DFT results

formula & symmetry & case & functional & remark & segregation energy per Rh atom from the bulk to the relaxed fracture surface (negative for an embrittler) [eV] & relative change in relaxed cleavage energy compared with the pristine crystal [%] \\
\hline
Ru & P6$_{3}$/mmc & decohesion at a (0001) layer of rhodium atoms substituting for ruthenium, 3.95 Rh per nm² or 1 per 4 primitive cells of the plane, neutral cell, cut between atomic planes 2.13 Å apart & r2SCAN+rVV10 on r2SCAN geometries & the same calculation in r2SCAN missed its lab check & -0.33 & -3.2 \\